{"formula": "rhombohedral Hf₂Ti₃Cu₂", "sg": "R3m, No. 160", "xc": "r2SCAN", "Bader volume averaged over Hf sites [Å³]": 17.6, "Bader volume averaged over Ti sites [Å³]": 14.9, "Bader volume averaged over Cu sites [Å³]": 19.3}